Simulation summary

We ran DFT-r2SCAN on ZnGa4Sn (P6/mmm) and found that its mean Bader charge on zinc atoms is 0.17 e, its mean Bader charge on gallium atoms is -0.10 e and its mean Bader charge on tin atoms is 0.23 e.

When Pd8AuIn2 (C2/m) is calculated with DFT-r2SCAN, the imaginary part of the interband dielectric function at 3 eV is 10 and the imaginary part of the interband dielectric function at 5 eV is 5.4.